{"compound": "Al2Ag2STeSe2", "space_group": "C2, #5", "system": "-1% equibiaxial strain in (001)", "method": "PBEsol", "calculated VBM–CBM gap [eV]": 1.2}
{"compound": "Ca3AsBrCl2", "space_group": "P4/mmm, #123", "method": "PET-OMAD-S (machine-learned potential)", "atomic volume [Å^3/atom]": 27}
{"compound": "B5N4P", "space_group": "I-4, #82", "system": "+0.8% uniaxial strain parallel to [001]", "method": "r²SCAN", "unit-cell parameter a [Å]": 6.040, "unit-cell edge length c [Å]": 3.854, "mass per unit volume [g/cm³]": 3.332, "average distance from each atom to its closest neighbor [Å]": 1.621, "minimum first-shell distance around B [Å]": 1.592, "maximum first-shell bond length around boron [Å]": 1.843}
{"compound": "Y3Ca", "space_group": "P4/mmm, #123", "method": "r²SCAN", "ab-plane electron-phonon resistivity at 300 K [micro-ohm cm]": 107.2, "c-axis electron-phonon resistivity at 300 K [micro-ohm cm]": 124.7, "λep": 0.620, "electron MFP at 300 K [nm]": 1.923}
{"compound": "Ti2Lu2O7", "space_group": "C2/m, #12", "system": "-3% uniaxial strain parallel to [001]", "method": "r²SCAN", "atomic volume [Å^3/atom]": 14}
{"compound": "Ba2BN2I", "space_group": "R-3m, #166", "method": "LDA", "softest optical mode frequency at q = 0 (negative if unstable) [cm⁻¹]": 41.36}
{"compound": "NaK3Se2", "space_group": "P-4m2, #115", "method": "HSE06", "heat of formation [eV per atom]": -1.2}
{"compound": "MgLa2Y", "space_group": "P4mm", "system": "-1.6% biaxial strain in the (001) plane", "method": "SCAN", "atomic volume [Å^3/atom]": 32}
{"compound": "Y3Ru2Ni", "space_group": "P4/mmm", "system": "+2% biaxial strain in the (110) plane", "method": "TASK", "mean density of states in a window of roughly ±0.2 eV centred on EF [states/eV per atom]": 0.403}
{"compound": "PdNi3Nb4Hf4", "space_group": "I4mm, #107", "method": "r²SCAN", "atomic volume [Å^3/atom]": 17}
{"compound": "Au2Ta", "space_group": "I4/mmm, #139", "system": "using the HfAu2 cell parameters", "method": "r2SCAN+rVV10", "mean density of states in a window of roughly ±0.2 eV centred on EF [states/eV per atom]": 0.766, "mean magnitude of the group velocity on the Fermi surface [10⁵ m/s]": 3.843}
{"compound": "Zr2NaPTe2", "space_group": "R-3m, #166", "system": "using the NaZr2AsTe2 cell parameters", "method": "BLYP", "mean density of states in a window of roughly ±0.2 eV centred on EF [states/eV per atom]": 0.316}
{"compound": "GaCoIr2", "space_group": "P4/mmm, #123", "method": "r²SCAN", "remark": "not the ground state", "magnetic moment [Bohr magnetons per atom]": 0.8}
{"compound": "rutile MoO2", "system": "+2.4% shear, axes [110] and [001]", "method": "PBEsol", "mean density of states in a window of roughly ±0.2 eV centred on EF [states/eV per atom]": 0.548, "spin polarization around the Fermi energy [%]": 35.55, "maximum local spin moment [Bohr magnetons]": 1.200, "strain energy [meV/atom]": 2.005, "shear component of the stress tensor [GPa]": 2.373}
{"compound": "AuAgAs2O4", "space_group": "Pm, #6", "method": "PBEsol", "highest Γ-point phonon frequency of the simulation cell [cm⁻¹]": 681.7}
{"compound": "BTe", "space_group": "Fmm2, #42", "system": "using the BSe cell parameters", "method": "rev-vdW-DF2", "mean density of states in a window of roughly ±0.2 eV centred on EF [states/eV per atom]": 0.114}
{"compound": "GaPdCr4S8", "space_group": "F-43m, #216", "method": "PBEsol", "magnetic moment [Bohr magnetons per atom]": 0.8}
{"compound": "Pd3Sc2Mg", "space_group": "P4/mmm, #123", "system": "at 10 gigapascals", "method": "HSE06", "atomic volume [Å^3/atom]": 16}
{"compound": "WPt4Al3", "space_group": "P4/mmm", "method": "r2SCAN-L", "calculated VBM–CBM gap [eV]": 0.0}
{"compound": "RuLaCa2O6", "space_group": "P-1, #2", "method": "WC", "remark": "not the ground state", "maximum local spin moment [Bohr magnetons]": 1.907}
{"compound": "AlCaAs", "space_group": "I4/mmm, #139", "method": "OFR2", "heat of formation [eV per atom]": -0.7}
{"compound": "Ir2SrBaGe6", "space_group": "Amm2, #38", "method": "r²SCAN", "remark": "without LO-TO splitting", "highest phonon wavenumber at q = 0 (without LO–TO splitting) [cm⁻¹]": 238}
{"compound": "C3Si7", "space_group": "Imm2, #44", "method": "LDA", "atomic volume [Å^3/atom]": 14}
{"compound": "Sc2CsRbTe4", "space_group": "P-6m2, #187", "method": "HSE06", "calculated lowest direct band-gap energy E_dir [eV]": 2.261}